Simulation summary

Task: estimate the AFQMC result for B1 AlN.
Answer: E_coh per atom 5.657 eV/atom
Measurements on AlN (P63mc) find a cohesive energy of 5.76 eV per atom (heats of formation).

Q: What does AFQMC give for AlS [Fmm2]?
A: The E_coh per atom is 4.363 eV/atom.